{"compound": "amorphous Al2O3 with 7.2 F atoms/nm²", "system": "surface O atom (bonded to Al, and to W of the adsorbate; level with the adsorbate-free surface's top heavy atom) beside intact adsorbed WF6, areal coverage of 0.90 per square nanometer", "method": "r²SCAN ΔSCF on r²SCAN+rVV10 geometries", "remark": "its lab check passed, but had no case like this; one small patch, and a learned potential made the glass; the surface is metastable, as it has a lower form; a bond of the surface opens; less sure, as electrons probably drifted into a level that the hole pulls down", "O 1s binding energy (referenced to the vacuum level of the adsorbate-free surface, calibrated to one measured line) [eV]": 539.01, "O 1s CLS relative to the substrate component [eV]": 1.29, "final-state term of ΔEB(O 1s) relative to the substrate peak [eV]": -0.34}